DFT results

| Formula | Symmetry | System | Method | Remark | Result |
|---|---|---|---|---|---|
| In dangling bond (backed by two As and one O) with Si in place of the In near the interface of HfO2 on In-terminated InAs(001) | - | 0.2 Å into the InAs from interface 1, the upper cation-terminated (001) face of InAs against HfO2 | HSE | one site in one model; this method missed its lab check | isotropic Si-29 hyperfine coupling constant of the atom with the largest spin density, charge state +1 -921.9 MHz |
| CH<sub>3</sub>CH(CH<sub>3</sub>)NH on Si-terminated NiSi<sub>2</sub>(111) | - | - | rev-vdW-DF2 | this method missed its lab check | E<sub>form</sub> (ref. CH<sub>4</sub>(g), NH<sub>3</sub>(g), H<sub>2</sub>(g)) 1.00 eV |
| single gas-phase pair of neutral S and Ar atoms | - | lowest electronic state found, head-on collision, by centre-of-mass energy | scalar-relativistic LDA | not checked against measurements | internuclear separation at closest approach for E = 1 eV 1.893 Å; internuclear separation at closest approach for E = 3 eV 1.672 Å; internuclear separation at closest approach for E = 10 eV 1.434 Å; internuclear separation at closest approach for E = 30 eV 1.207 Å; internuclear separation at closest approach for E = 100 eV 0.950 Å; internuclear separation at closest approach for E = 300 eV 0.681 Å |
| rhombohedral LaAlO<sub>3</sub> | - | As on the Al site (As<sub>Al</sub>) | r²SCAN with HSE06 band edges | r2SCAN misplaces the host's 4f levels; the host's gap may be too narrow | (2+/0) CTL above the VBM 3.74 eV; (2+/0) CTL below the CBM 1.58 eV |
| Ti in place of one Al atom 4.4 Å below the Al/Ir-terminated IrAl(110) surface | - | - | RPBE on rescaled rev-vdW-DF2 geometries | the same calculation in rev-vdW-DF2 missed its lab check on pure metals | formation energy of substitutional Ti on the Al site (referenced to the elemental solids) 0.01 eV |
| (001) slab in vacuum with 6 cation layers cleaved from bulk θ-Al<sub>2</sub>O<sub>3</sub> (space group C2/m) | - | indexed on a 11.8 × 2.9 × 5.6 Å cell, 2×1 cell, with 2 HF taken up on each face per 34 Å² cell | PBEsol on r²SCAN+rVV10 geometries | not checked against measurements; sensitive to the arrangement of H | absolute electrostatic potential energy difference between the vacuum regions on either side of the slab 0.00 eV |
| AlN(10-10) surface with each top-layer Al capped by one NH<sub>2</sub> and each top-layer N by one H | - | gain peak (mostly the antisymmetric deformation of CH3 bonded to N; the higher in wavenumber of 2 such) in the infrared difference spectrum (after less before, reacting groups only, field normal to the surface, 20 cm-1 line width) of the step N-H* + Hf(NMe2)4 → N-Hf(NMe2)3* + HNMe2, 0.9 nm² cell | r²SCAN+rVV10 | noisy force constants; the product may have lower forms | harmonic vibrational wavenumber ν̃ 1482 cm^-1 |
| Cu<sub>4</sub>Al | P2<sub>1</sub>3, no. 198 | r2SCAN structure | PBEsol + Boltzmann transport with a constant mean free path | the same calculation in r2SCAN missed its lab check; the mean Hall coefficient's sign depends on the scattering that is assumed | initial slope dρ_H/dB of the ordinary Hall resistivity at 295 K (negative if electron-like) 2.99 ×10⁻¹⁰ m³/C |
| Mo-doped ZnO (P63mc, 6.25% of Zn sites substituted, 2.6×10²¹ cm⁻³) | - | periodic array of neutral dopants, at the undoped r2SCAN lattice, no spin-orbit coupling | LAK on r²SCAN geometries | not checked against measurements | Fermi energy above the conduction band edge for jellium doping of the pure host to the same electron density 1.746 eV |
| surface dissociation step CH<sub>3</sub>CCH* + * → CH<sub>3</sub>CC* + H* on Al/Rh-terminated RhAl(110) | - | - | harmonic transition-state theory on RPBE//rev-vdW-DF2 | - | decadic logarithm of the forward rate coefficient in s⁻¹ at 200 °C 1.3; decadic logarithm of the forward rate coefficient in s⁻¹ at 300 °C 3.6; decadic logarithm of the forward rate coefficient in s⁻¹ at 400 °C 5.2; log10 of the reverse rate constant in s⁻¹ at 300 °C, per site at unit coverages 6.5; log10 of the reactive uptake coefficient per gas-surface collision at T = 300 °C -1.6 |
| 4H-SiC | - | Re on the Si site (Re<sub>Si</sub>), on the quasi-cubic site of Si, net spin 1 μB at charge +2 and 2 μB at charge +1 | r²SCAN | one charge would lose its carrier to a band | ΔQ in the one-dimensional configuration coordinate diagram (+2/+1) 0.54 amu^½ Å; peak atomic displacement for the +2/+1 charge-state pair 0.05 Å |
| WC | P-6m2, no. 187 | freestanding [2-1-10]-oriented nanowire, 1.21 nm in diameter,, 32 atoms per repeat, as W16C16 | RPBE on rescaled r²SCAN geometries | functionals differ widely on its moments; its moments gain little, and may vanish with more k-points | largest local magnetic moment on any atom 0.17 μ_B; min. on-site moment μ<sub>min</sub> (negative if antiparallel to μ<sub>max</sub>) 0.00 μ_B; summed site magnetic moments Σm_i per 32-atom cell 0.44 μ_B |